Computed values

* triclinic Sc$_3$In$_3$Sn$_2$GeAl$_3$ (space group #2): rev-vdW-DF2 (remark: doubtful: it includes the strain energy of another functional's geometry) E$_f$ -0.3 eV atom⁻¹
* HRhS2 (space group Pmn21): PBEsol (remark: doubtful: it includes the strain energy of another functional's geometry) E$_f$ -0.4 eV atom⁻¹
* cubic LuNbO$_4$ (lutetium niobate) (space group #216): PBEsol E$_f$ -3.0 eV atom⁻¹
* rhombohedral NaKSe (space group #166): HSE06 E$_f$ -0.7 eV atom⁻¹